{"compound": "AlInO3", "space_group": "Imma", "method": "vdW-DF", "bulk modulus K [GPa]": 167}
{"compound": "TaLi2SbO6", "space_group": "R-3", "method": "GGA-PBE", "calculated bandgap [eV]": 2.90}
{"compound": "AlGaInP3", "space_group": "P3m1", "system": "(0001) biaxial strain, ε = +1%", "method": "GGA-PBEsol", "remark": "doubtful", "ε(0)": 12.7}
{"compound": "NbRuPb2O6", "space_group": "I4/m", "method": "MACE-MPA-0 (machine-learned potential)", "remark": "without LO-TO splitting", "highest-frequency Γ mode without LO–TO splitting [cm-1]": 665}